crystal & symmetry & system & theory & remark & result \\
\hline
BaSc2ZrO6 & R32 & - & r2SCAN meta-GGA & - & E_form -3.5 eV per atom \\
ZrPtS4 & - & 2D sheet, +2% in-plane uniaxial strain perpendicular to the shortest lattice vector & GGA-PBEsol & - & strain energy 2.005 meV atom⁻¹; in-plane uniaxial stress (+ tensile, − compressive) 0.965 N/m \\
W2SSeTe2 & P3m1 & - & DFT-LDA & without LO-TO splitting & top zone-centre optical mode 396 cm⁻¹ \\
VWN2 & Amm2 & - & GGA-PBEsol & - & N(E) within ~0.2 eV of E_F 0.479 states/eV per atom \\